DFT results

Calculations on interstitial Li in wurtzite ZnO (in the q = +1 charge state) with r2SCAN yield a distance from Li to O (the 4th to 6th nearest O) of 2.57 Å and a stretching force constant between Li and O (the 4th to 6th nearest O) of -0.9 eV/Å².
Calculations on interstitial Li in ZnInGaO4 in #160 (ordered host, defect in charge state +1) with PBEsol yield a distance from Li to O (the nearest O) of 1.97 Å, a stretching force constant between Li and O (the nearest O) of 1.3 eV/Å², a distance from Li to O (the 2nd to 3rd nearest O) of 1.99 Å, a stretching force constant between Li and O (the 2nd to 3rd nearest O) of 1.1 eV/Å², a distance from Li to Zn (the 3 nearest Zn) of 2.40 Å and a stretching force constant between Li and Zn (the 3 nearest Zn) of 2.8 eV/Å².
Calculations on interstitial Li in sapphire (Al2O3) (in the q = +1 charge state) with r2SCAN yield a distance from Li to O (the 6 nearest O) of 1.94 Å, a stretching force constant between Li and O (the 6 nearest O) of 1.3 eV/Å², a distance from Li to Al (the 2 nearest Al) of 2.14 Å and a stretching force constant between Li and Al (the 2 nearest Al) of 6.8 eV/Å².